Simulation summary

Task: estimate the harmonic transition-state theory on RPBE//rev-vdW-DF2 result for H₂O₂_ad → 2 OH_ad on Mo(110) (remark: no saddle, as the path falls straight to the products; a reactant or product has no intact minimum).
Answer: log10 of the site-normalized backward rate constant in s⁻¹ at unit coverages, 300 °C -21.8

Task: estimate the harmonic transition-state theory on optB88-vdW//rev-vdW-DF2 result for H–H bond breaking (H₂* → 2 H*) on Ru(0001) at an acac precoverage of 1.9 per nm² (1.59 nm² cell, acac: acetylacetonate) (remark: the same calculation in rev-vdW-DF2 missed its lab check on clean surfaces' barriers).
Answer: log10 of the site-normalized backward rate constant in s⁻¹ at unit coverages, 300 °C 7.3 and log10 γ (reaction probability per gas-phase collision with the surface, no blocking by the layer, 300 °C) 0.0